Simulation summary

Calculations on a Te–vacancy defect pair (Te(As)–V(As)) in cubic gallium(III) arsenide with HSE06 (remark: Te_As–v_As can rearrange into a lower defect) yield a total magnetic moment in charge state +2 of 0 μB.
With r2SCAN+rVV10, we obtain for a (100)-oriented monoclinic Sn3BiSe6 surface [P21/m, #11] (Sn termination above Se and SnSe) an isotropic surface stress f (tensile positive) of 0.8 N/m.
With r2SCAN+U, we obtain for a (0001)-oriented trigonal MnSr3Si2O8 surface [P-3m1, #164] (O termination above a half layer of Sr and Si) an energy of occupied surface states above the valence band maximum of 0.53 eV, an unoccupied surface-state position below the conduction band edge of 0.71 eV and an isotropic surface stress f (tensile positive) of 0.6 N/m.
With r²SCAN, we obtain for a (10-10)-oriented AlB2-type chromium diboride surface (a half layer of Cr termination above B) a magnetic moment within the atomic spheres of the uppermost Cr atoms of 1.92 μB.
Calculations on a (001)-oriented monoclinic BiCsGeS4 surface [P21/c, #14] (Cs termination above S, from the bulk band edges) with r2SCAN+rVV10 yield an ionisation energy of 4.0 eV.
With r2SCAN+rVV10 with HSE06 band edges, we obtain for Zn substituting for Mg (Zn(Mg)) in B3 magnesium telluride (in the growth environment that most promotes this defect) an E_form (EF at midgap) of 0.15 eV.
With r2SCAN with HSE06 band edges, we obtain for a Zr monovacancy (V(Zr)) in orthorhombic Zr3O3N2 [Cmcm, #63] (growth environment most conducive to this defect, lattice site 4c (0, 0.19, 0.25)) an E_form (EF at midgap) of 6.64 eV.
With r²SCAN, we obtain for a (101)-oriented tetragonal Mn2BaGe2 surface [I4/mmm, #139] (Ge termination above Mn) a surface energy σ of 1.1 J/m2.
Calculations on a statistically disordered mixed crystal of Mo(Te0.9665O0.0335)2 [P63/mmc, #194] with HSE06 yield an Ec(K) − E_VBM of 1.33 eV.
Calculations on a (111)-oriented Cu3Au-type InMg3 surface (InMg3 termination above InMg3) with r²SCAN yield a surface energy σ of 0.6 J/m2.
With PBE0, we obtain for a Cl–vacancy defect pair (Cl(O)–V(O)) in wurtzite zinc(II) oxide a binding energy Eb (Cl(O)^{+1} + V(O)^{+2} -> (Cl(O)-V(O))^{+3}, > 0 is attractive) of -0.79 eV and a binding energy Eb (Cl(O)^{+1} + V(O)^{0} -> (Cl(O)-V(O))^{+1}, > 0 is attractive) of 0.10 eV.
With r2SCAN with HSE06 band edges, we obtain for Cr substituting for Cu (Cr(Cu)) in 2H-copper(I) aluminate [P63/mmc, #194] (in the growth environment that most promotes this defect) a formation energy at the VBM for charge state +1 of 1.99 eV, a formation energy at the VBM for charge state 0 of 3.43 eV and a formation energy at the VBM for charge state -1 of 6.60 eV.